InAl3P3Sb (Pm) was studied in HSE06 hybrid DFT, where its calculated bandgap equals 1.2 eV. A neutral Ni vacancy (next to 2 Ni, 3 Sb and 3 Sn) in Sn2Ni3Sb2 (No. 1) (cell size N_atoms = 35) was studied in HSE06 hybrid DFT, where its DOS within ~0.4 eV of EF equals 0.322 states/eV per atom. rock-salt indium(II) selenide(001) (No. 225) (17.4 Å thin film) was studied in TASK, where its DOS within ~0.2 eV of EF equals 0.386 states/eV per atom. MgSnZn2O4 (Cm) was studied in DFT (PBEsol), where its Hill-averaged shear modulus GH equals 24.80 GPa, its Hill-averaged Young's modulus equals 68.23 GPa, its Hill-averaged Poisson ratio equals 0.376, its isotropic aggregate VP equals 4.790 km/s and its transverse wave speed cT in a polycrystalline solid equals 2.136 km/s. A neutral S vacancy (next to 4 Pb and 2 Sn) in Sn2CdPbS4 (No. 6) (32-atom supercell, referenced to the pure elements) was studied in PET-MAD-S 1.6 (machine-learned potential) (remark: doubtful: it includes the strain energy of another functional's geometry), where its ΔEf equals 2.2 eV. Within HSE06 hybrid DFT, the (110) surface of K2NiO2 (I4/mmm) (11.1 Å film) is found to have a net magnetization of 0.4 μ_B/atom. Within DFT (PBEsol), ZrCrCN(11-20) (No. 160) (4.7 Å thin film) (remark: not the ground state) is found to have a net magnetization of 0.2 μ_B/atom. Al2CuTi3(001) (No. 10) (20.5 Å thin film) was studied in r2SCAN meta-GGA, where its work function equals 4.3 eV. Within HISS, the (11-20) surface of Sc3Sb2S (P-3m1) (7.8 Å film) is found to have a DOS within ~0.2 eV of EF of 0.339 states/eV per atom. Al2Zn2Mg7 (No. 12) was studied in HSE06 hybrid DFT (remark: doubtful: it includes the strain energy of another functional's geometry), where its E_f equals 0.0 eV atom⁻¹. The (001) surface of Ca3Pd4Bi2 (C2/m) (8.9 Å film) was studied in DFT (PBEsol), where its DOS within ~0.2 eV of EF equals 0.359 states/eV per atom. Substitutional Hf on the Ti site (site 1 of 3) in Ta3Ti5C4 (No. 160) (1/20 substitution) was studied in r2SCAN meta-GGA, where its DOS within ~0.4 eV of EF equals 0.597 states/eV per atom. Within HSE06 hybrid DFT, BiAgSr(110) (No. 216) (12.5 Å thin film) is found to have a calculated bandgap of 0.4 eV. Within HISS, NbK2RbO4(100) (No. 121) (5.9 Å thin film) is found to have an E_vac − E_VBM of 6.0 eV. Within r2SCAN meta-GGA, neutral H at an interstitial site in Sn2AlY (No. 123) (cell size N_atoms = 32) is found to have a maximum host-atom displacement of 0.347 angstrom. Within HSE06 hybrid DFT, Ru6Ta5Zr(001) (No. 10) (20.4 Å thin film) is found to have a calculated bandgap of 0.0 eV. The (110) surface of CsCl-type CaPd (Pm-3m) (12.3 Å film) was studied in r2SCAN-L, where its calculated bandgap equals 0.0 eV. Within DFT (PBEsol), a neutral Pt vacancy (4-fold site) in La2MnPt3As4 (P-4m2) (30-atom cell, from the pure elements) (remark: not the ground state) is found to have a ΔEf of 1.3 eV. Hg3SnSe4(110) (No. 31) (11.4 Å thin film) was studied in HSE06 hybrid DFT, where its specific surface energy equals 0.0 J m-2. Within HSE06 hybrid DFT, Ge substituting for Si in Y2PtSi3 (P6/mmm) (1 in 12) is found to have a DOS within ~0.4 eV of EF of 0.274 states/eV per atom. PdTi2N (No. 194) was studied in DFT (PBEsol), where its DOS within ~0.2 eV of EF equals 0.790 states/eV per atom, its Hill-averaged shear modulus GH equals 75.33 GPa, its Hill-averaged Young's modulus equals 201.3 GPa, its c11 equals 323.2 GPa, its c12 equals 160.9 GPa and its c13 equals 122.9 GPa. Within r2SCAN+D3(BJ)-ATM+SOC, Ag2AuPt (No. 25) (remark: doubtful: it includes the strain energy of another functional's geometry) is found to have an E_f of 0.0 eV atom⁻¹. Within r2SCAN meta-GGA, a neutral Ti vacancy (next to 5 Nb and 5 Ti) in Nb2Ti3 (No. 139) (cell size N_atoms = 25) is found to have an average outward relaxation of the first-neighbor shell around the defect of -0.183 angstrom and a maximum host-atom displacement of 0.372 angstrom. Within optPBE-vdW, Bi2GaBa7O2 (No. 139) is found to have a DOS within ~0.4 eV of EF of 0.475 states/eV per atom. Substitutional Hg on the Al site (site 1 of 2) in Al2Ga3BAs6 (No. 156) (1/6 substitution) was studied in HSE06 hybrid DFT, where its calculated widest gap in the density of states around EF equals 0.493 eV and its calculated E_gap (HOMO-LUMO) equals 0.000 eV. Within HSE06 hybrid DFT, the (110) surface of Co2CuAl3 (P4/mmm) (10.0 Å film) is found to have a net magnetization of 0.3 μ_B/atom. Within MACE-MPA-0 (machine-learned potential), Nb2Zr2C3 (No. 166) is found to have a c44 of 57.51 GPa, a Hill-averaged Poisson ratio of 0.308, an isotropic aggregate VP of 6.701 km/s, a transverse wave speed cT in a polycrystalline solid of 3.528 km/s and a ΘD (elastic) of 490.2 K. A sheet of PdSe6I2 (No. 2) (3-layer) was studied in r2SCAN+D3(BJ)-ATM (remark: doubtful), where its reciprocal of the direction-averaged inverse hole effective mass equals 1.187 m₀. Within r2SCAN+rVV10, Zr3Ni2Ge4 (No. 12) (remark: doubtful: it includes the strain energy of another functional's geometry) is found to have an E_f of -0.7 eV atom⁻¹. Within DFT (PBEsol), GaIn2Te3(110) (No. 139) (9.1 Å thin film) (remark: doubtful) is found to have a work function of 4.6 eV. A neutral Si vacancy (site 2 of 3) in a sheet of SiAs (36-atom cell, As-rich) was studied in PET-OMAD-S (machine-learned potential), where its ΔEf equals 1.8 eV. Within HSE06 hybrid DFT, the (001) surface of NbGa (I41/amd) (14.8 Å film) is found to have a calculated bandgap of 0.0 eV.